DFT results

Compound  Symmetry  Case  Functional  Remark  Total spin magnetic moment of the cell [Bohr magnetons]  Largest local magnetic moment (spin contribution) [Bohr magnetons]
SrWO$_4$ (strontium tungstate)  I4$_1$/amd  vanadium substitutional on W, 25% V  PBEsol  -  1  0.210
In$_2$GaN$_3$  P3m1  Mg substitutional on In (site 2 of 2), 25% Mg  r2SCAN  doubtful: the moment doesn't fit the electron count, so bands are partly filled on this k-mesh  0.809  0.598